1. Co<sub>3</sub>Cu<sub>3</sub>Sn<sub>2</sub> [Pmmm], uniaxial strain ∥ [010]: -2%: DFT (PBEsol) magnetic moment 0.09 μB per atom
2. Cu<sub>3</sub>CS<sub>4</sub> [I-42m], uniaxial strain ∥ [001]: -1%: r²SCAN-L (remark: doubtful: the average over energy may be far from the value at the Fermi level itself, and can even change the other way) D(E) averaged from about 0.2 eV below to about 0.2 eV above E<sub>F</sub> 0.649 states/eV per atom
3. Fe6NiPtN2 [P4/mmm, tetragonal], P4/mmm site ordering, fraction of unlike pairs = 33%: r2SCAN meta-GGA volume per atom 11.1 Å³/atom
4. WMo<sub>2</sub>Ni [P4/mmm]: r²SCAN-L D(E) averaged from about 0.2 eV below to about 0.2 eV above E<sub>F</sub> 0.845 states/eV per atom, ⟨v<sub>F</sub>⟩ 4.971 10⁵ m/s
5. Au4B4TeSSe6 [P1]: r2SCAN meta-GGA volume per atom 19.3 Å³/atom
6. Hf<sub>5</sub>Au<sub>3</sub> [P4/mmm]: MACE-MPA-0 (machine-learned potential) lowest optical phonon frequency at Γ (imaginary shown as negative) 44.56 cm-1
7. Zr<sub>4</sub>Ti<sub>4</sub>Ag<sub>3</sub>Au [I4mm]: rVV10 D(E) averaged from about 0.4 eV below to about 0.4 eV above E<sub>F</sub> 0.951 states/eV per atom
8. YAuOS [Cmme]: GLLB-SC (remark: doubtful) directional harmonic mean hole mass ⟨1/m<sub>h</sub>*⟩⁻¹ 0.386 m0
9. AlInTe<sub>3</sub> [R3m]: PET-OMat-S+D3(BJ) (machine-learned potential) (remark: without LO-TO splitting) ω<sub>max</sub>(Γ) 281 cm-1
10. RuPt [Pm-3m]: PET-OMAD-S (machine-learned potential) volume per atom 14.5 Å³/atom
11. Pr<sub>2</sub>O<sub>3</sub> [P-3m1], -1.2% (11-20) biaxial strain: DFT (PBEsol) lattice strain perpendicular to the (11-20) planes 1.167 %
12. hexagonal close-packed Al, uniaxial strain ∥ [0001]: +1.6%: r2SCAN meta-GGA (remark: doubtful: the k-mesh, or the interpolation on it, may be too coarse) a 2.813 Å, mean distance to the closest neighbouring atom 2.813 Å, shortest Al–X distance (X in the first shell) 2.813 Å, longest Al bond length in the first coordination shell 2.859 Å, average Poisson strain -0.280 %